First-principles data

r2SCAN+rVV10 run on trigonal CPb2Zr2 (space group P-3m1, No. 164) finished: solar absorptance α_s (flat surface) = 38 %, −Re(ε)/Im(ε) at a wavelength of 633 nm = 0.04, power reflection coefficient at 633 nm = 54 %
r2SCAN run on Ca2PdH4 (space group I4mm) finished: E_f = -0.5 eV per atom
r2SCAN+rVV10 run on tetragonal Cu2SeTe (space group P4mm, No. 99) finished: E_f = -0.1 eV per atom
vdW-DF-cx run on BiBrF2 (space group R3m) finished: calculated density = 7.03 g/cm^3
HSE06 run on CuGeBO4 (space group I-4) finished: calculated energy gap = 2.4 eV
r2SCAN run on tetragonal AgPt (space group P4/mmm, No. 123) finished: calculated density = 15.56 g/cm^3, cohesive energy per atom = 4.26 eV per atom, electronic DOS g(E_F) = 0.513 per eV per atom
r2SCAN+D4 run on LiGe2As3 (space group Cc) finished: energy above the convex hull of competing phases = 34 meV atom⁻¹
r2SCAN+rVV10 run on tetragonal As2F2SiSr2 (space group P-4m2, No. 115) finished: calculated E_P at the smallest direct gap = 0.45 eV, calculated offset of the absorption edge above E_g = 0.27 eV
HSE06 run on trigonal As3Br3O3 (space group P31m, No. 157) finished: calculated energy gap = 3.7 eV
PBEsol run on Pd3Sn2Se2 (space group R-3m), wavelength: 633, thickness: 10 finished: volume-normalized absorption cross-section of a small spherical particle in water, averaged over λ = 700–1350 nm = 4.9 μm² per μm³, imaginary part of the interband dielectric function averaged over 800–2500 nm = 28.8
r2SCAN run on Pd2CdZn (space group I4/mmm) finished: E_f = -0.5 eV per atom
r2SCAN run on trigonal Mo6NaS8 (space group P-3, No. 147) (remark: the magnetic order is undecided) finished: largest atomic magnetic moment = 0.10 Bohr magnetons, saturation magnetic polarisation J_s = 0.04 T, spin polarization ratio at the Fermi energy (absolute value) = 66 %, FM stabilisation energy against the most favourable competing order = 3 meV per magnetic atom
r2SCAN+rVV10 run on MgCu2-type Pt2Y finished: volume-normalized absorption cross-section of a small spherical particle in water, averaged over λ = 700–1350 nm = 5.1 μm² per μm³, volume-normalized absorption cross-section of a small spherical particle in water, averaged over λ = 400–700 nm = 11.1 μm² per μm³
r2SCAN+rVV10 run on skutterudite Ir2Sn3Te3 (space group R-3, No. 148) finished: volume = 26 Å³ per atom
HSE06 run on trigonal Ag2Br6Ce (space group P-31m, No. 162) finished: calculated E_g (direct) = 1.67 eV
r2SCAN with independent particles and G0W0's gap run on Ba3(BO3)P (space group P63/mmc) finished: IPA optical dielectric constant = 4.45, Abbe number = 11.3, spread of the absorption onset energy E_onset between polarisations = 0.10 eV, theoretical maximum solar cell efficiency for a film 500 nm thick = 3.1 %, abs. coeff. (285 nm) = 31.37 per μm
r2SCAN run on tetragonal AlGaHgSe4 (space group I-4, No. 82) finished: electronic contribution to the dielectric constant = 7.16
r2SCAN, for the best-conducting or the mean polarisation run on tetragonal Al7PSr (space group I4mm, No. 107) finished: lowest plasmon resonance energy (max-conductivity or avg. polarization) = 14.93 eV
anisotropic Eliashberg theory in PBEsol run on Ti2NbGa (space group Cmcm) finished: T_c (aniso. Eliashberg) = 1.1 K
r2SCAN run on orthorhombic NiSi2Th (space group Cmcm, No. 63) finished: net magnetic moment μ = 0.0 μ_B/atom
r2SCAN run on hexagonal ZrP (space group P63/mmc) finished: bandwidth of hyperbolic dispersion = 0.00 eV, chroma C* = 10, L* = 76, red–green coordinate a* = 0.00, b* = 10, plasma energy (minimum over polarisation directions) = 2.49 eV
r2SCAN run on tetragonal CaPd2Zn2 (space group I4/mmm, No. 139) finished: solar absorptance α_s (flat surface) = 30 %, −Re(ε)/Im(ε) at a wavelength of 633 nm = 1.26, power reflection coefficient at 633 nm = 74 %, luminous transmittance in daylight (10 nm film) = 39 %, polarization contrast in reflectance at 633 nm = 2 points, second-highest principal plasma energy divided by the highest = 1
r2SCAN+rVV10, from the optical spectrum run on cubic Bi4Li7Pt4 (space group P-43m, No. 215) finished: free-carrier plasma frequency ω_p = 5.33 eV
r2SCAN run on tetragonal CaCsLiS2 (space group I-4m2, No. 119) finished: net magnetic moment μ = 0.0 μ_B/atom
r2SCAN+rVV10 run on AgGaTe2 (space group I-42d) finished: calculated density = 5.96 g/cm^3, energy above the convex hull of competing phases = -25 meV atom⁻¹, cohesive energy per atom = 3.10 eV per atom; vs experiment: density 6.05 g/cm³ (chalcopyrite, X-ray), cohesive energy 2.81 eV per atom (heat of atomization)
r2SCAN run on hexagonal B2Mn3U (space group P6/mmm, No. 191) finished: net magnetic moment μ = 0.6 μ_B/atom
r2SCAN, for the best-conducting or the mean polarisation run on SrNiCuSi (space group R3m) finished: lowest plasmon resonance energy (max-conductivity or avg. polarization) = 12.70 eV
r2SCAN, of the electrons alone, at long wavelengths run on monoclinic NbON (niobium oxynitride) (space group C2/m, No. 12) finished: index of refraction = 2.826, birefringence magnitude = 0.302
r2SCAN run on rhombohedral Ba2O3Tl2 (space group R-3m, No. 166) finished: calculated density = 7.68 g/cm^3, energy above the convex hull of competing phases = 36 meV atom⁻¹, cohesive energy per atom = 4.26 eV per atom
r2SCAN, of the electrons alone, at long wavelengths run on wolframite indium tantalate finished: index of refraction = 2.121, birefringence magnitude = 0.080
r2SCAN run on monoclinic CCsFO3Sn (space group Cm, No. 8) finished: calculated density = 4.17 g/cm^3, energy above the convex hull of competing phases = 73 meV atom⁻¹, cohesive energy per atom = 4.87 eV per atom
PBEsol, Reuss's bound at 300 K run on cubic Cu4GaLu (space group F-43m, No. 216) finished: B_R (300 K, PBEsol) = 121.8 GPa